the reaction Rh(CH2CHCH)* → Rh* + CH2CHCH* on Rh(111) was studied in harmonic transition-state theory on optB88-vdW//rev-vdW-DF2 (remark: the same calculation in rev-vdW-DF2 missed its lab check on barriers), where its log10 k_f(200 °C) in s⁻¹ equals 7.0, its log10 k_f(300 °C) in s⁻¹ equals 8.1, its log10 k_f(400 °C) in s⁻¹ equals 8.8 and its log10(k_rev/s⁻¹) at 300 °C, per site at unit coverages equals 11.6.
fragmentation of a free Sb(SiH₃) molecule into SiH₃⁺ + Sb⁻ by inelastic electron scattering was studied in ωB97M-V//ωB97X-D3(BJ) (remark: not checked against measurements), where its thermochemical threshold E_th(0 K) equals 9.16 eV.
Within HSE06, N_O-N_O in monoclinic HfO₂ (charge +2, spin 1, on the O site with 3 Hf at a mean 2.08 Å and the O site with 3 Hf at a mean 2.08 Å, about C1 symmetry, nucleus: N with 1 N at 1.27 Å and 2 Hf at 2.22 to 2.26 Å, part of the defect and with the most spin) is found to have a ¹⁴N Fermi contact hyperfine constant of 13.7 MHz, an axial part b of the ¹⁴N hyperfine interaction (A∥ = a_iso + 2b) of -11.6 MHz, an atomic spin population (Voronoi partitioning) of 0.863 electrons, a l = 0 projected spin population in the atom's PAW sphere of 0.020 electrons and an atomic p spin population ρ_p (PAW sphere) of 0.551 electrons.
Within B3LYP-D4/C-PCM with no outer waters, aqueous [Pd(C2H3N3)(H2O)3]²⁺ (square planar, singlet, ligand bound by 1 ring N, protonated at ring N; ligand, in any protonation state: 1,2,4-triazole) is found to have an O–H bond length for the most positively charged H of 0.975 Å, a zero-point vibrational energy of 366.7 kJ mol⁻¹ and a Pd coordination number of 4.
The reaction [C4H9O3P]H* + MoO2Cl2 → [C4H9O3P]MoOCl2(OH)* at a full inhibitor layer of butylphosphonic acid (bound by BuPO3H2 → PC4H10O3* + ½ H2; 5.9 per nm²) on bare Mo(110) (1.54 nm² cell) was studied in rev-vdW-DF2//r2SCAN+rVV10 (remark: not checked against measurements; a higher saddle may lie on the way; the adsorbed precursor is ionized, so this holds only at about one per cell), where its activation barrier relative to the adsorbed state equals 3.08 eV.
interstitial O in amorphous InGaZnO4 (cooled at 3 K/ps) (at a site where it rests at charge 0 as a peroxide ion, with O bonded to Ga at 1.98 Å, In at 2.39 Å, In at 2.48 Å, and O bonded to Zn at 2.09 Å, Zn at 2.12 Å, Ga at 2.13 Å, Fermi level at the conduction band minimum, against ½O2) was studied in DD-PBE0 (remark: a learned potential made the glass; not checked against measurements, and a related check on crystals missed; one site in one model), where its E_form, charge state 0 equals 0.88 eV.
*C₂H₅ + *O → *CH₃CH + *OH on Pt(111) was studied in harmonic transition-state theory on r2SCAN+rVV10//rev-vdW-DF2 (remark: the same calculation in rev-vdW-DF2 missed its lab check on barriers), where its 200 °C forward rate constant per site at unit coverages, log10(k/s⁻¹) equals -1.0, its 300 °C forward rate constant per site at unit coverages, log10(k/s⁻¹) equals 1.4, its 400 °C forward rate constant per site at unit coverages, log10(k/s⁻¹) equals 3.1 and its log10(k_rev/s⁻¹) at 300 °C, per site at unit coverages equals 1.8.
O ingress at the Si-terminated (112) face of WSi₂ (tetragonal) (8 O adatoms per cell (9.7 per nm²), the least tightly bound one going from its lowest-energy adsorbed state to its lowest-energy absorbed state up to 2.15 Å deep, the rest staying on the surface) was studied in BEEF-vdW on rescaled rev-vdW-DF2 geometries (remark: not checked against measurements; the layer reconstructs the surface, and other reconstructions may be lower), where its E_a (overall, without ZPE) equals 1.97 eV.